We ran r²SCAN on Ti3Ni20B6 (space group Fm-3m, #225) and found that its bulk modulus is 247 GPa. When Ca3V5O12 (space group R-3c, #167) is calculated with r2SCAN+U, the bulk modulus is 134 GPa. When Cu8Mg16In7MoSe32 (space group P1, #1) is calculated with r2SCAN+rVV10, the bulk modulus is 53 GPa. We ran r2SCAN+rVV10 on LiScBr4 (space group P2/m, #10) and found that its bulk modulus is 18 GPa. We ran r2SCAN+rVV10 on Y4ZnI5 (space group C2/m, #12) and found that its bulk modulus is 29 GPa. We ran r2SCAN+rVV10 on K2ZnSnTe4 (space group I-42m, #121) and found that its bulk modulus is 22 GPa. When CrWO4 (space group C2/m, #12) is calculated with r²SCAN, the bulk modulus is 256 GPa. We ran r²SCAN on Co2NbGa (space group Fm-3m, #225) and found that its bulk modulus is 206 GPa. We ran r²SCAN on TiMnPt2 (space group P4/mmm) and found that its bulk modulus is 190 GPa. We ran r²SCAN on TaSi (space group Immm, #71) and found that its bulk modulus is 191 GPa. When Ag3ZnIn3 (space group R-3, #148) is calculated with r²SCAN, the bulk modulus is 67 GPa. When CsSmGeS4 (space group P212121, #19) is calculated with r²SCAN, the bulk modulus is 23 GPa.